| crystal | space group | functional | result |
|---|---|---|---|
| TiFeB2 (titanium iron boride) | Amm2 | DFT-PBEsol | volume per atom 9 Å^3/atom |
| BrCl3Sn | Pmn21 | optB88-vdW | volume per atom 32 Å^3/atom |
| Zr-Ag-Zn compound ZrAgZn2 | Fm-3m | DFT-PBEsol | average DOS within approximately ±0.2 eV of the Fermi level 0.453 states/eV per atom; average v_F 5.056 10⁵ m/s; arithmetic mean of the Voigt and Reuss shear moduli 45.55 GPa; Young's modulus (Voigt–Reuss–Hill average) 121.3 GPa; elastic stiffness c11 158.4 GPa; elastic stiffness c12 100.3 GPa |
| K4AuICl2 | P2/m | DFT-r2SCAN | electron effective mass 0.58 m₀ |